- amorphous InGaZnO4, O atom (neighbours Ga at 1.85 Å (which has 4 O), In at 2.15 Å (6 O), In at 2.37 Å (4 O), In at 2.44 Å (4 O); 3.06 Å from the defect) at an O vacancy (charge 0; the missing O was bonded to 2 In and 1 Zn; nearest metals In at 1.7 Å, In at 2.0 Å, Zn at 2.6 Å, Ga at 3.4 Å and Ga at 3.7 Å): r²SCAN with half a core hole (remark: such values missed their lab check; a learned potential made the glass) change in oxygen K-edge X-ray absorption onset energy from that of the same atom without the defect -0.83 eV, shift in the center of gravity of the O K-edge absorption relative to the same atom without the defect -0.06 eV
- (111) face of bare gold, ordered monolayer of the phosphonic acid C18H39O3P (R-PO(OH)2 → RPO3H* + ½ H2, R = octadecyl), 3.43 molecules per nm², 1 per cell: optB88-vdW on rev-vdW-DF2 geometries (remark: not checked against measurements; noisy by about 0.05 eV; without the herringbone reconstruction) substrate workfunction (WF) before SAM deposition 5.46 eV
- Al/Sc-terminated Al3Sc(111) with adsorbed Sc(C2H5)Br2: optB88-vdW//rev-vdW-DF2 (remark: the same calculation in rev-vdW-DF2 missed its lab check) reaction energy to form it from solid scandium and gaseous HBr, CH4 and H2 -4.48 eV
- monoclinic ZrO2, Ru interstitial, with the pure elements as reservoirs: rev-vdW-DF2 with HSE06 band edges (remark: a lower state may be missing; not checked against measurements) defect formation energy at mid-gap 3.77 eV, energetically most favorable charge state, Fermi level halfway between VBM and CBM 2 e
- adlayer of C6H6 on Si-terminated TiSi2(111) in the C54 phase, 1.82 nm² cell: RPBE//rev-vdW-DF2 (remark: not checked against measurements; at best metastable in rev-vdW-DF2; a forced packing, past saturation; lies above a mixture of thinner and denser layers in rev-vdW-DF2) mean adsorption energy per adsorbate at 3.9 per nm² (negative values mean binding) 2.02 eV
- reactant complex of the gas-phase reaction Si(CH3)2(N(CH3)2)2 + SiF(OH)(OSiH3)2 → Si(CH3)2(N(CH3)2)(OSiF(OSiH3)2) + HN(CH3)2, singlet; second reactant: a molecular model of a silanol beside a fluoride; surface modeled: silica: PBE0-D3(BJ)//ωB97X-D3(BJ) (remark: not checked against measurements) enthalpy change from the free reactants at 298 K -54.1 kJ/mol
- Ga-Zn-O in the amorphous phase (Ga:Zn at. ratio 1:2), O atom (neighbours Ga at 1.81 Å (which has 4 O), Ga at 1.88 Å (3 O), Zn at 1.93 Å (4 O); 2.65 Å from the defect) at an O vacancy (charge +1; the missing O was bonded to 2 Ga and 2 Zn; nearest metals Ga at 1.7 Å, Zn at 2.4 Å, Zn at 2.7 Å, Ga at 2.9 Å and Zn at 3.3 Å): HSE06 on r²SCAN geometries (remark: a learned potential made the glass; it may ionize in a larger cell; this form is never the stable one in HSE06) local s spin magnetization inside the PAW sphere 0.009 electrons, p component of the local spin magnetization in the PAW sphere 0.058 electrons
- H-covered Si(110), reaction SiH3(g) + H* → SiH4(g) (abstraction by a radical) at a surface Si atom, 1.25 nm² cell: RPBE//r²SCAN+rVV10 (remark: not checked against measurements; the surface has already gained unpaired spins) energy of adsorption before reaction, with negative values for bound states 0.05 eV
- a-SiCN:H with 39 at.% H (modeled as Si36N22C28H54), reaction Si-N + H2S → Si-SH + H-N of one molecule with one Si-N bond, at one 1.77 Å bond picked for a low transition state, with the attacked Si bonded to 2 N and 2 C, and the leaving N to 1 H and 2 Si at angles of 116° and 118° to the bond, with the molecule beside it, before it reacts: r²SCAN+rVV10 (remark: the glass is a bond-switching model) r(Si_attacked–N_leaving) 1.78 Å, d(Si–S) between the attacked atom and the S from the molecule 4.55 Å, distance between the attacking molecule's sulfur and the transferring hydrogen 1.35 Å, interatomic distance between the departing N and the migrating H 2.30 Å
- gas-phase dissociative ionization e⁻ + AlMe2(SiMe3) → AlMe2⁺ + SiMe3 + 2 e⁻: B2GP-PLYP-D3(BJ)//ωB97X-D3(BJ) (remark: not checked against measurements) thermodynamic threshold energy at 0 K 9.01 eV
- RhCl3 on MnP-type RhSi(011), Si-terminated, in the b < a < c axis setting: RPBE//rev-vdW-DF2 (remark: the same calculation in rev-vdW-DF2 missed its lab check; some starts fell apart, so it may be short-lived) adsorption energy (negative values indicate binding) -3.38 eV, ΔE_f (vs. Rh(s), HCl(g), H2(g)) -1.16 eV
- 4H-SiC, B–vacancy complex (B(C)–V(C)), 4H polytype, charge 0, spin 1/2, on the quasi-cubic site of C and the quasi-cubic site of C, about C1 symmetry, nucleus: Si with 3 C at 1.85 to 1.91 Å, with the most spin: HSE (remark: the isotropic part lacks core polarization) ²⁹Si principal hyperfine coupling constant (smallest in magnitude) -151 MHz, ²⁹Si hyperfine parameter A_2 (principal values ordered by magnitude) -154 MHz, largest-magnitude principal value of the ²⁹Si hyperfine tensor -225 MHz
- loss of one O atom from adsorbed CO2 to the Al/Ni-terminated NiAl(110) surface, leaving CO* and O*: optB88-vdW//rev-vdW-DF2 (remark: the same calculation in rev-vdW-DF2 missed its lab check) forward barrier E_a,fwd, referenced to the adsorbed reactant 0.64 eV, E_TS − E(gas-phase reactant) -0.10 eV
- product complex of the gas-phase ligand exchange Ir(acac)(CO)2 + SiH3N(CH3)2 → Ir(N(CH3)2)(CO)2 + SiH3OC(CH3)(CHC(CH3)(O)), singlet; acac: acetylacetonate: r²SCAN-D4//ωB97X-D3(BJ) (remark: not checked against measurements) enthalpy change from the free reactants at 298 K 65.2 kJ/mol
- OH-covered wurtzite CoO(0001) (5.7 bridging OH/nm²) as a model for the native oxide on Co, reaction OH* + BuSH → SBu* + H2O (BuSH = butanethiol), 1.40 nm² cell, gas at 10 Pa: transition-state theory on r²SCAN+rVV10 (remark: this method missed its lab check on sticking probabilities) base-10 logarithm of the reverse rate coefficient in s⁻¹ at 250 °C 10.2, log10 of the fraction of impinging molecules that react at 250 °C 0.0
- Ru (P63/mmc, no. 194), free-standing 0.64 nm thick (0001) film, 3 atomic layers, with 7.9 Cl atoms/nm² adsorbed in an ordered layer on the top face: r²SCAN (remark: not checked against measurements; the adsorbed atoms are so close that they probably repel and overlap) chlorine adsorption energy ΔE_ads per adatom (referenced to ½ Cl2, negative if favorable, without zero-point correction) -1.70 eV
- the gas-phase ion-pair formation e⁻ + LaCl2I → LaClI⁺ + Cl⁻ + e⁻: r²SCAN-D4//ωB97X-D3(BJ) (remark: not checked against measurements) thermodynamic threshold energy at 0 K 7.63 eV
- gas-phase dissociation BH(OiPr)⁻ → BH⁻ + OiPr: ωB97M-V//ωB97X-D3(BJ) (remark: not checked against measurements) energy change on dissociation at 0 K 5.12 eV
- amorphous InGaZnO_x (In/Ga/Zn molar ratio 3/1/2), O atom (neighbours In at 2.05 Å (which has 4 O), In at 2.13 Å (6 O), In at 2.16 Å (5 O); 2.76 Å from the defect) at an O vacancy (charge +1; the missing O was bonded to 2 In and 1 Ga; nearest metals In at 1.9 Å, In at 2.1 Å, Ga at 2.3 Å, In at 3.3 Å and In at 3.7 Å): LAK on r²SCAN geometries (remark: not checked against measurements; a learned potential made the glass; it may ionize in a larger cell; this form is never the stable one in HSE06) A_iso(¹⁷O) -47.3 MHz, ¹⁷O hyperfine coupling A_xx (smallest-magnitude principal value) -37.2 MHz, ¹⁷O hyperfine principal value (intermediate in magnitude) -37.4 MHz, ¹⁷O HFC tensor principal value of greatest magnitude -67.3 MHz
- pristine monoclinic HfO2(001), etch step *HfCl + HCl(g) → *HfCl-Cl + H (on 1 O) (HCl splitting its H-Cl bond; once the site has reacted with 1 HCl), 1.06 nm² cell: HSE06-D3(BJ)//r²SCAN+rVV10 (remark: not checked against measurements; other bonds change too; the surface is metastable, as it has a lower form) energy of the lowest-lying product found for the same dissociation relative to the separated reactants (connectivity may differ from that written) -1.55 eV
- dissociation of adsorbed CCHOH into adsorbed CCHO and H on Ir(111): optB88-vdW//rev-vdW-DF2 (remark: not checked against measurements) energy change of the surface reaction, each species adsorbed on its own 0.21 eV
- electron-attachment-induced cleavage of vapor-phase MnO2Cl into neutral MnOCl and the atomic oxygen anion: PBE0-D3(BJ)//ωB97X-D3(BJ) (remark: not checked against measurements; a ground state's spin is unsure) thermodynamic threshold energy at 0 K 1.92 eV
- Pt-Al compound Pt2Al3 (P-3m1, no. 164), r2SCAN structure: HSE a-axis ρ₀λ figure of merit in the constant-mean-free-path approximation 14.3 ×10⁻¹⁶ Ω m², ρλ along the c axis at constant λ 28.3 ×10⁻¹⁶ Ω m², ratio λ/⟨σ⟩ of mean free path to direction-averaged conductivity (constant λ) 17.1 ×10⁻¹⁶ Ω m²
- neutral Ar atom interacting with a neutral Ba atom in vacuum, lowest electronic state found, spin-unrestricted: scalar-relativistic Hartree-Fock (remark: unlike r2SCAN's) twice the total spin projection (2S_z) at 1.3 Å 2, twice the total spin projection (2S_z) at 1.5 Å 0.00
- gaseous HfF4(NCMe), name: (acetonitrile)tetrafluorohafnium: ωB97M-V without VV10//ωB97X-D3(BJ) permanent dipole moment 9.03 D
- oxygen vacancy near the interface between a HfO2/SiO2 stack and Si0.5Ge0.5(001) strained to the silicon lattice, 0.1 Å into the amorphous SiO2 from interface 1, the upper (001) face of Si0.5Ge0.5 against SiO2, at a site bonded to 2 Si: HISS (remark: one site in one model; one charge is only metastable; not converged with the cell's size; the same calculation in HSE06 missed its lab check) 0/-2 trap level above the Si0.5Ge0.5 valence band edge 2.18 eV, -1/-2 trap level above the Si0.5Ge0.5 valence band edge 1.30 eV
- gas-phase dissociative electron attachment e⁻ + AuMe(PMe3) → Au(PMe3) + CH3⁻: B2GP-PLYP-D3(BJ)//ωB97X-D3(BJ) (remark: not checked against measurements) thermodynamic threshold energy at 0 K 3.30 eV
- In in place of Al at the 180° domain wall on (10-10) in wurtzite AlN, the zigzag inversion boundary IDB*, charge 0, one defect per 93 Å² of wall: PBEsol on r²SCAN+rVV10 geometries (remark: not checked against measurements) defect-to-DW binding energy (positive means attraction) 0.002 eV, magnitude of ΔE between the domains on either side of the wall 0.000 eV
- SiH3I adsorbed on Si-terminated ZrSi2(021) (axes c < a < b): rev-vdW-DF2 (remark: this method missed its lab check) adsorption energy (negative values indicate binding) -0.58 eV, ΔE_f (vs. SiH4(g), HI(g), H2(g)) -1.23 eV
- Si0.5Ge0.5(100) 2×1 with a single H bonded to each dimer atom, etch step F2(g) → F (on a further Si) + F (on the site's own Si and its neighbour Ge), with the surface's Si-Ge (the named bond) parted (the first reaction of F2 near the Si-Ge dimer bond of (*Ge)(*GeH)(*Si)SiH), at a site where one Si atom starts bonded to H at 1.49, Si at 2.36, Ge at 2.40, Ge at 2.45 Å, 1.22 nm² cell: r²SCAN+rVV10 (remark: this method missed its lab check on barriers; another bond may react more easily; no saddle was found; one random arrangement of the alloy) E_a from the initial state of the path 0.00 eV
- OSG network (SiCOH) of composition Si32C16O48H32 whose bridging units are 25% CH2, one CH4 molecule, at one cell's lowest site, centred 2.9 Å from the nearest atom of the undisturbed glass, closest contact H to H 2.57 Å: rev-vdW-DF2 on r²SCAN+rVV10 geometries (remark: not checked against measurements; the glass is a bond-switching model) solution energy (relative to the free gas, negative if bound) -0.33 eV
- amorphous In-Zn oxide (In:Zn = 1:1), In atom (bonded to 6 O at 2.13 to 2.50 Å), defect-free, quenched sample 1: r²SCAN (remark: such values missed their lab check, which had only other elements; a learned potential made the glass) nuclear quadrupole interaction constant C_Q(¹¹⁵In) -129 MHz, EFG asymmetry parameter η 0.64